Calculated properties

At the r2SCAN ΔSCF on r2SCAN+rVV10 geometries level, an In atom (in C10H14InO4; bonded to 4 O, and to 2 O of the surface) of the adsorbed product of the step O-H* + In(acac)3 → O-In(acac)2* + Hacac on amorphous InGaZnO₄ with 6.9 OH groups/nm² (at a coverage of 0.86/nm²) (remark: its lab check passed, but had no case like this; one small patch, and a learned potential made the glass; the surface is metastable, as it has a lower form; its calibration, in a metal, may not carry over; the product may have lower forms) shows an In 3d5/2 binding energy (referenced to the vacuum level of the adsorbate-free surface, calibrated to one measured line) of 449.50 eV.